{"compound": "As3S6I", "space_group": "P1", "method": "r2SCAN+D4", "density [g/cm³]": 3.16}
{"compound": "Ca2CrOsO6", "space_group": "R-3", "method": "r2SCAN+U", "largest atomic moment [μB]": 2.28, "magnetisation [T]": 0.00, "lead of parallel spins over the best other order [meV per magnetic atom]": -173.1}
{"compound": "AgTi2VSe6", "space_group": "P-31m", "method": "r2SCAN+rVV10", "largest atomic moment [μB]": 1.88, "magnetisation [T]": 0.00, "size of the spin polarisation at Fermi level [%]": 0.0, "lead of parallel spins over the best other order [meV per magnetic atom]": -11}
{"compound": "CaZrGeO5", "space_group": "P-1", "method": "HSE06", "calculated least direct gap [eV]": 5.68}
{"compound": "KLaNbMoO6", "space_group": "P21", "method": "r2SCAN", "volume [Å³/atom]": 12.9}
{"compound": "BiXeBr3", "space_group": "I4132", "method": "r2SCAN+rVV10", "density [g/cm³]": 4.90, "energy above competing phases [meV/atom]": 2, "cohesive energy [eV/atom]": 2.08}
{"compound": "LiZn2GaO4", "space_group": "Cmcm", "method": "r2SCAN", "formation energy [eV/atom]": -1.90}
{"compound": "SrZrSiO5", "space_group": "C2/c", "method": "r2SCAN", "density [g/cm³]": 4.41, "energy above competing phases [meV/atom]": 18, "cohesive energy [eV/atom]": 6.72}
{"compound": "ScMn2P2", "space_group": "I4/mmm", "method": "PBE", "volume [Å³/atom]": 13.4}
{"compound": "KAgSe2", "space_group": "Pmmm", "method": "r2SCAN", "density [g/cm³]": 4.30, "energy above competing phases [meV/atom]": 65, "cohesive energy [eV/atom]": 2.79, "states at Fermi level [per eV per atom]": 0.23}
{"compound": "Na2Fe2MoO5", "space_group": "P-1", "method": "r2SCAN+U", "density [g/cm³]": 5.02, "energy above competing phases [meV/atom]": 36}
{"compound": "Tl2InBr3", "space_group": "Cmcm", "system": "gap: HSE06, wavelength: 490, thickness: 500", "method": "r2SCAN+rVV10 with independent particles and HSE06's gap, where absorption reaches 1 per μm", "photon energy at which absorption reaches 1 per μm [eV]": 2.36}
{"compound": "LiGd2BeAl2", "space_group": "C2/m", "method": "r2SCAN", "largest atomic moment [μB]": 7.40, "magnetisation [T]": 0.00, "size of the spin polarisation at Fermi level [%]": 0.0, "lead of parallel spins over the best other order [meV per magnetic atom]": -64}
{"compound": "ordered Ba0.5Sr0.5Al4Te7", "space_group": "P1", "method": "DD-r2SCANH with spin-orbit coupling", "calculated band gap [eV]": 2.64}
{"compound": "UMnSiO", "space_group": "P4/nmm", "method": "r2SCAN+rVV10", "density [g/cm³]": 8.84, "energy above competing phases [meV/atom]": 92, "cohesive energy [eV/atom]": 5.86, "states at Fermi level [per eV per atom]": 0.70}
{"compound": "ordered ZrBr2.5Cl0.5", "space_group": "Amm2", "method": "r2SCAN+rVV10", "formation energy [eV/atom]": -1.67}